Computed values

HSE06 run on MgInGaO4 (R3m) finished: calculated E_g (direct) = 3.91 eV
r2SCAN run on orthorhombic B2Fe6Ge (#71), (121) surface finished: surface energy γ = 2.01 J m-2